First-principles data

BaO$_{6}$SrTiZr (Pmmm) | PBE | hole conductivity effective mass (directional harmonic mean) 1.346 mₑ
CoCuNi$_{2}$ (P-6m2), fixed RuNi$_{2}$Cu cell | PBE | mean NN distance 2.518 Å | ⟨d⟩ from the Co site to its 12 NNs 2.547 Å
cubic BaO$_{3}$Ti, +0.8% (001) biaxial strain | r²SCAN | computed E$_{g}$ (direct) 2.335 eV; vs expt.: unstrained BaO3Ti (Pm-3m): band gap 3.41 eV (thermal gap from high-temperature equilibrium conductivity (above 600 C), conductivity minimum vs PO2)
GeHfO$_{8}$SiZr (Cm) | MACE-MPA-0 (machine-learned potential) | average volume per atom 12.1 Å^3/atom
BiGeSbSe$_{4}$, nanosheet, both in-plane lattice constants changed by +2.4% | LDA | elastic strain energy 8.364 meV atom⁻¹ | average in-plane stress (tensile positive) 2.804 N/m
Na$_{2}$Te (P6$_{3}$/mmc) | HSE06@PBE | computed E$_{g}$ (direct) 1.645 eV
Ge2SiC (P-6m2), at 6 GPa | rev-vdW-DF2 | relative change in volume ΔV/V$_{0}$ -18.67 %
La2TiRuO6 (P4/mmm), at 4 GPa | PBEsol | DOS near E$_{F}$ (about ±0.2 eV) 0.288 states/eV per atom
B$_{3}$InN$_{4}$ (P-43m) | PBE | CBM effective mass 0.89 mₑ
In$_{2}$PSb (P3m1) | LDA | formation enthalpy -0.09 eV per atom
PtGe (R-3m), on the lattice of SnGe | rev-vdW-DF2 | DOS near E$_{F}$ (about ±0.2 eV) 1.323 states/eV per atom | average v$_{F}$ 2.415 10⁵ m/s
Hf2NbSe6 (Immm) | PBE | average volume per atom 22.5 Å^3/atom
NiPd$_{2}$PtSi$_{4}$ (Pm) | LDA | minimum distance from Pd to its nearest neighbors 2.388 Å | longest Pd–X distance (X = first-shell neighbor) 2.824 Å
H$_{6}$Hf$_{2}$Ti$_{3}$Zr (Pm), -1.2% axial strain in the [001] direction | PBE | DOS near E$_{F}$ (about ±0.4 eV) 0.596 states/eV per atom | elastic strain energy 0.948 meV atom⁻¹ | uniaxial stress σ (positive in tension) -2.037 GPa
AlB3N4 (Pmm2), at 2 GPa | PBE+D3(BJ) | longest B–X distance (X = first-shell neighbor) 1.577 Å | relative change in volume ΔV/V$_{0}$ -5.562 %
AgCrHfS$_{4}$ (P2/m) | HSE03 | magnetic moment 0.43 μB/atom